Calculated properties

With rev-vdW-DF2, we obtain for the reaction Ru(dmpd)2* + H* → Ru(dmpd)* + Hdmpd* on Ru(0001) precovered with 5.0 H per nm² (1.59 nm² cell, Hdmpd: 2,4-dimethyl-1,3-pentadiene, dmpd: 2,4-dimethylpentadienyl) (remark: this method missed its lab check on clean surfaces' barriers; the search may have missed a lower arrangement of the layer; the clean surface's value is doubtful; the clean surface was searched harder than the layer; only an estimate, as no saddle converged; the clean surface's cell may differ in width) a transition-state energy relative to that on the clean surface, both referenced to the gas phase of 0.25 eV.
With r²SCAN+rVV10, we obtain for a gain peak (mostly the C-H stretch of CH3 bonded to N; the higher in wavenumber of 2 such) in the infrared difference spectrum (after less before, reacting groups only, field normal to the surface, 20 cm-1 line width) of the step SiMe3(NMe2) → SiMe3* + NMe2* on ZrO₂(1̄11) (monoclinic, clean surface) (1.3 nm² per periodic cell) (remark: such values missed their lab check in r2SCAN+rVV10; the product may have lower forms) a harm. freq. of 2998 cm-1.